Calculated properties

Task: estimate the PBEsol result for Sc4SbTe3 [I4/mmm].
Answer: lowest optical-branch frequency at the BZ center (negative for an imaginary mode) 15.86 1/cm

Task: estimate the SevenNet-0 (machine-learned potential) result for CaMg2Cu4 [I4/mcm].
Answer: lowest optical-branch frequency at the BZ center (negative for an imaginary mode) 58.91 1/cm

Task: estimate the rVV10 result for Pd2GeO6 [C2/m].
Answer: lowest optical-branch frequency at the BZ center (negative for an imaginary mode) 123.2 1/cm

Task: estimate the PBEsol result for MgNi4Ga3 [R-3m].
Answer: lowest optical-branch frequency at the BZ center (negative for an imaginary mode) 72.27 1/cm

Q: What does PET-OMat-S (machine-learned potential) give for ZrPd7As2 [I4/mmm]?
A: The lowest optical-branch frequency at the BZ center (negative for an imaginary mode) is 63.29 1/cm.

Task: estimate the PBEsol result for HfTi2Al4 [I4/mmm].
Answer: lowest optical-branch frequency at the BZ center (negative for an imaginary mode) 99.54 1/cm

Task: estimate the PBEsol result for Fe8Ga [I4/mmm].
Answer: lowest optical-branch frequency at the BZ center (negative for an imaginary mode) 112.6 1/cm

Q: What does PBEsol give for Sc2GeTe [R3m]?
A: The lowest optical-branch frequency at the BZ center (negative for an imaginary mode) is 115.5 1/cm.

Task: estimate the PBEsol result for Pd8AuSn2 [Immm].
Answer: lowest optical-branch frequency at the BZ center (negative for an imaginary mode) 62.21 1/cm

Q: What does PBEsol give for TaVSi [P4/nmm]?
A: The lowest optical-branch frequency at the BZ center (negative for an imaginary mode) is 106.7 1/cm.

Q: What does SevenNet-0 (machine-learned potential) give for La3Ga3Ge [Imm2]?
A: The lowest optical-branch frequency at the BZ center (negative for an imaginary mode) is 35.76 1/cm.

Q: What does PBEsol give for CsKZnSn [Ama2]?
A: The lowest optical-branch frequency at the BZ center (negative for an imaginary mode) is 36.72 1/cm.

Task: estimate the PET-OMAD-S (machine-learned potential) result for Au7CuAl2 [I4/mmm] (remark: doubtful: it relaxed to a cell whose proportions differ from the given one's by over 8%).
Answer: lowest optical-branch frequency at the BZ center (negative for an imaginary mode) 43.95 1/cm

Task: estimate the SevenNet-l3i5 (machine-learned potential) result for MnPd10 [C2/m].
Answer: lowest optical-branch frequency at the BZ center (negative for an imaginary mode) 90.22 1/cm

Task: estimate the PET-OMAD-S (machine-learned potential) result for Cs2CaSe2 [Ibam].
Answer: lowest optical-branch frequency at the BZ center (negative for an imaginary mode) 29.33 1/cm

Q: What does PBEsol give for La3GaO [C2/m]?
A: The lowest optical-branch frequency at the BZ center (negative for an imaginary mode) is 44.71 1/cm.

Q: What does PET-OMAD-S (machine-learned potential) give for MgCu2In [P6_3/mmc]?
A: The lowest optical-branch frequency at the BZ center (negative for an imaginary mode) is 64.48 1/cm.

Task: estimate the PET-OMAD-S (machine-learned potential) result for Hf4CuZn3 [P4/mmm].
Answer: lowest optical-branch frequency at the BZ center (negative for an imaginary mode) 56.69 1/cm

Q: What does MACE-MPA-0 (machine-learned potential) give for Au2Ni3Sn2 [R-3m]?
A: The lowest optical-branch frequency at the BZ center (negative for an imaginary mode) is 57.54 1/cm.

Q: What does SevenNet-0 (machine-learned potential) give for V2FePt6 [P-62m] (remark: not the ground state)?
A: The lowest optical-branch frequency at the BZ center (negative for an imaginary mode) is 24.96 1/cm.

Task: estimate the PBEsol result for Sr5Au4Ge [P4/mmm].
Answer: lowest optical-branch frequency at the BZ center (negative for an imaginary mode) 29.03 1/cm

Q: What does MACE-MPA-0+D3(BJ) (machine-learned potential) give for HfSeH2 [R-3m]?
A: The lowest optical-branch frequency at the BZ center (negative for an imaginary mode) is 49.46 1/cm.

Q: What does PBEsol give for La2Rh2Au [Cmmm]?
A: The lowest optical-branch frequency at the BZ center (negative for an imaginary mode) is 56.60 1/cm.

Q: What does r2SCAN give for Ru2CoNi [R-3m] (remark: doubtful)?
A: The lowest optical-branch frequency at the BZ center (negative for an imaginary mode) is 96.69 1/cm.